{"compound": "InGaZnO4 in a low-density amorphous state at 5.24 g/cm³", "system": "Ga atom (bonded to 5 O; 3.59 Å from the defect) at interstitial H (charge -1; as a hydroxyl; nearest metals Zn at 2.4 Å, In at 2.7 Å, Zn at 2.8 Å, In at 2.9 Å and In at 2.9 Å)", "method": "r2SCAN", "remark": "such values missed their lab check; a learned potential made the glass; it may ionize in a larger cell; metals trap two of the electrons, and in HSE06 such forms are almost never as stable as charge +1", "C_Q(⁷¹Ga) [MHz]": 12.9, "EFG tensor asymmetry": 0.79}